Computed values

Calculations on an interstitial lithium atom paired with nitrogen at the oxygen position (Li_i–N_O) in β-Ga2O3 (charge +1, spin 1/2, on the O site with 3 Ga at a mean 1.87 Å, about C1 symmetry, nucleus: Ga with 5 O at 1.94 to 2.13 Å and 1 N at 1.95 Å, 1.95 Å from the atom with the most spin) with r²SCAN on HSE06 geometries (remark: the isotropic part lacks core polarization; in a test radical the isotropic part was over 25% off the all-electron value) yield a ⁶⁹Ga isotropic hyperfine coupling of -123 MHz and a dipolar hyperfine coupling T(⁶⁹Ga) (A∥ = A_iso + 2T) of 2.17 MHz.
Calculations on Fe on Ga's site next to Zn on Ga's site in wurtzite GaN (P63mc) (charge -1, spin 5/2, about Cs symmetry, nucleus: Ga with 4 N at 1.91 to 1.96 Å, 3.19 Å from the atom with the most spin, mean of 2 alike) with DFT-HSE06 (remark: the isotropic part lacks core polarization) yield a ⁶⁹Ga isotropic hyperfine coupling of 5.91 MHz and a dipolar hyperfine coupling T(⁶⁹Ga) (A∥ = A_iso + 2T) of 0.86 MHz.
With r²SCAN on HSE06 geometries, we obtain for magnesium at the zinc position paired with lithium at the zinc position (Mg_Zn–Li_Zn) in InGaZnO4 (P2/m) (Ga and Zn ordered in rows, charge 0, spin 1/2, about C1 symmetry, nucleus: Ga with 5 O at 1.87 to 2.11 Å, 1.91 Å from the atom with the most spin) (remark: the isotropic part lacks core polarization; in a test radical the isotropic part was over 25% off the all-electron value) a ⁶⁹Ga isotropic hyperfine coupling of -79.0 MHz and a dipolar hyperfine coupling T(⁶⁹Ga) (A∥ = A_iso + 2T) of -1.34 MHz.
Calculations on tungsten at the gallium position (W_Ga) in zinc-blende GaAs (charge +1, spin 1, about Td symmetry, nucleus: Ga with 4 As at 2.45 to 2.49 Å, 4.04 Å from the atom with the most spin, mean of 12 alike) with DFT-HSE06 (remark: the isotropic part lacks core polarization) yield a ⁶⁹Ga isotropic hyperfine coupling of 52.7 MHz and a dipolar hyperfine coupling T(⁶⁹Ga) (A∥ = A_iso + 2T) of 3.01 MHz.
Calculations on zirconium at the gallium position (Zr_Ga) in cubic GaP (charge -1, spin 1, about Td symmetry, nucleus: Ga with 4 P at 2.36 Å, 6.69 Å from the atom with the most spin, mean of 12 alike) with DD-PBE0 on HSE06 geometries (remark: a mean over unlike nuclei or directions; the isotropic part lacks core polarization) yield a ⁶⁹Ga isotropic hyperfine coupling of 5.10 MHz and a dipolar hyperfine coupling T(⁶⁹Ga) (A∥ = A_iso + 2T) of 0.07 MHz.